| formula | system | theory | remark | ΔE_rxn per atom removed (overall reaction) [eV] |
|---|---|---|---|---|
| ZnF2(101) | reaction Zn* + 2 F* + 2 CH4(g) → Zn vacancy + Zn(CH3)2(g) + 2 HF(g) at a top Zn atom (originally bonded to 5 F), 1.32 nm² cell | RPBE//r²SCAN+rVV10 | r2SCAN+rVV10 missed its lab check on which materials etch | 3.75 |